crystal & space group & case & functional & remark & result & observed \\
\hline
Ti$_2$Pd$_3$Ag & P4mm, no. 99 & - & PBEsol & - & electronic DOS in a window of about ±0.4 eV centered on the Fermi energy 0.564 states/eV per atom & - \\
rock-salt GaN & - & substitutional Br impurity at the N site, 1 in 27 & r²SCAN & - & computed largest energy gap near the Fermi level 0.680 eV; computed E$_{LUMO}$ − E$_{HOMO}$ 0.000 eV & undoped GaN (2H, P63mc): band gap 3.39 eV (300 K) \\
Ga$_2$TeS$_4$ & C2/m, no. 12 & - & r2SCAN+D3(BJ) & - & B$_0$ 22 GPa & - \\
Ba3La2Y2O9 & R3 & - & SevenNet-l3i5 (machine-learned potential) & - & Voigt–Reuss–Hill shear modulus 40.15 GPa; aggregate Young's modulus Y (VRH) 105.0 GPa; c$_{11}$ 152.4 GPa; c$_{12}$ 71.65 GPa; c$_{13}$ 47.61 GPa; c$_{33}$ 180.8 GPa & - \\
TiTaWAl & F$\bar{4}$3m, no. 216 & substitutional Nb impurity at the Ti site, 1 in 8 & r²SCAN & doubtful & electronic DOS in a window of about ±0.4 eV centered on the Fermi energy 0.709 states/eV per atom & - \\
LaPd$_5$P & P4/mmm, no. 123 & substitutional Se impurity at the P site, 1 in 4 & r²SCAN & - & substitution energy 1.0 eV & - \\
Ti$_6$Ta$_2$Mo & P$\bar{3}$, no. 147 & (11$\bar{2}$0) face, 7.8 Å film & PBEsol & - & specific surface energy 2.2 J m-2 & - \\
V$_3$Fe$_2$ & P4/mmm, no. 123 & (110) face, 6.1 Å film & r²SCAN & doubtful & WF 4.6 eV & - \\
SrSnS$_2$ & P2$_1$/m, no. 11 & (010) face, 10.4 Å film & optB86b-vdW & doubtful: it includes the strain energy of another functional's geometry & specific surface energy 0.8 J m-2 & - \\
Ti$_3$Co$_2$Cu & P$\bar{3}$m1, no. 164 & - & EAM (force field) & - & volume 14 Å³/atom & - \\
UAu$_2$Al$_2$ & Cmme, no. 67 & neutral antisite Al on the U sublattice, 30-atom cell, from the pure elements & MS1 & not the ground state; doubtful: it includes the strain energy of another functional's geometry & formation energy E$_f$ -0.2 eV & - \\
Ba$_2$Au$_2$Sn & Immm, no. 71 & (100) face, 7.1 Å film & HSEsol & doubtful: it includes the strain energy of another functional's geometry & specific surface energy 0.6 J m-2 & - \\